{"compound": "gaseous LuF⁺", "system": "doublet, cation of: lutetium monofluoride", "method": "ωB97X-D3(BJ)", "Lu–F separation [angstrom]": 1.861}